Simulation summary

| formula | symmetry | system | functional | remark | result | observed |
|---|---|---|---|---|---|---|
| MnCu8 | I4/mmm | - | HSE06 | not the ground state | calculated bandgap energy 0.0 eV | - |
| BeNaAgSiSe4 | I-4 | -2.4% uniaxial strain along [110] | PBEsol | - | frequency of the lowest Γ-point optical mode (negative values denote imaginary frequencies) 34.37 1/cm; average high-frequency dielectric constant 6.918; long-wavelength refractive index n∞ averaged over polarisation directions 2.630 | - |
| Zn4SSe2Te | I-4 | - | PET-OMat-S (machine-learned potential) | - | GH 26.78 GPa; VRH Young's modulus 68.96 GPa; second-order elastic constant C11 76.75 GPa; second-order elastic constant C12 43.25 GPa; second-order elastic constant C13 42.72 GPa; second-order elastic constant C33 76.38 GPa | - |
| RbBeBr2Cl | Cmc21 | - | r2SCAN | - | mean atomic volume 31 Å3/atom | - |
| Zr6In3CAs2 | Cm | - | optPBE-vdW | - | formation energy per atom -0.6 eV atom⁻¹ | - |
| TaNi2Pb | Fm-3m | - | LDA | - | bulk modulus K 199 GPa | - |
| NbW2MoSi8 | Cmmm | - | PET-OMat-S (machine-learned potential) | - | formation energy per atom -0.4 eV atom⁻¹ | - |
| Ti2AlAg | P4/mmm | - | LDA | doubtful: it includes the strain energy of another functional's geometry | TiAl–TiAg mixing energy (P4/mmm endmembers as reference) -15.36 meV/atom | - |
| cesium lead tribromide | Cmcm | +2.4% biaxial strain in the (010) plane | r2SCAN | - | strain energy per atom 2.958 meV/atom; average in-plane normal stress (+ tensile, − compressive) 0.524 GPa | - |
| Rh3Ga | Pm-3m | - | PBEsol | - | frequency of the lowest Γ-point optical mode (negative values denote imaginary frequencies) 144.6 1/cm; electron-phonon coupling strength λ 0.671; electron mean free path at 300 K 2.994 nm | - |
| YAgTe2 | P-421m | - | PBEsol | - | highest zone-center phonon frequency of the computed cell 176.9 1/cm | - |
| MoB2 | P63/mmc | on the lattice of CrB2 | WC | - | calculated bandgap energy 0.0 eV | unstrained MoB2 (phase not stated): band gap = 0 eV (a metal, no gap) |
| CSi3 | C2/m | - | r2SCAN+rVV10 | - | mean atomic volume 15 Å3/atom | - |
| AgSn2Bi3 | Cc | - | optB88-vdW | - | density of electronic states g(E) within roughly 0.4 eV on either side of the Fermi level 0.238 states/eV per atom | - |
| LiK2BiCl6 | R3 | - | PBEsol+D3(BJ) | doubtful | formation energy per atom -1.7 eV atom⁻¹ | - |
| niobium diboride | P63/mmc | - | rSCAN | doubtful: it includes the strain energy of another functional's geometry | formation energy per atom -0.7 eV atom⁻¹ | NbB2 (P6/mmm): formation enthalpy = -251 kJ/mol (298 K) |